Formula	Symmetry	System	observed	Theory	Remark	Result
RhCu2Al3	P-3m1	-	-	LAK	-	density of states within about 0.2 eV of the Fermi level 0.226 states/eV per atom
Rh2Pt4In7Sn	Pm, monoclinic	+1.6% axial strain in the [100] direction	-	r²SCAN	-	volume 20.9 Å³/atom
CoAu3In3Sn	Pmm2, orthorhombic	collinear AFM, moments changing sign from one (010) plane to the next	-	GGA-PBEsol	-	density 11.90 g/cm³; mean distance to the nearest neighbour 2.719 Å
LiHg2GaTe4	I-4, tetragonal	-	-	GGA-PBEsol	without LO-TO splitting	highest zone-center phonon frequency 345 cm-1
La2Pd3ZnSb4	P-4m2, tetragonal	-	-	r²SCAN	-	volume 23.2 Å³/atom
Zr2MoSiC4	P3m1, trigonal	-	-	r²SCAN	-	density of states within about 0.2 eV of the Fermi level 0.369 states/eV per atom
Co2PtNiSi4	Amm2, orthorhombic	-	-	PBEsol+DMFT	-	largest lasting moment of a d shell in the paramagnet 0.274 μB; largest instantaneous moment of a d shell 1.352 μB; mass enhancement of the quasiparticles 1.478
RbPbAs	P63mc, hexagonal	-	-	GGA-PBEsol	-	elastic Debye temperature 149.4 K
zinc monoselenide (ZnSe)	P42/mnm, tetragonal	(100) in-plane biaxial strain of -1.5%	unstrained ZnSe (zincblende, F-43m): electron mass = 0.14 m_e (300 K)	LDA	-	mean electron effective mass 0.10 m_e
SrGe2P2	R-3m, rhombohedral	-	-	OFR2	doubtful: it includes the strain energy of another functional's geometry	formation energy -0.44 eV/atom
AgSbGa2S5	-	sheet, +1% biaxial strain in its plane	-	r²SCAN	-	calculated band gap 0.00 eV
CaAuZn3	I4mm, tetragonal	-	-	PET-OMat-S (machine-learned potential)	-	lowest optical phonon at the zone centre (negative if imaginary) 62.40 cm⁻¹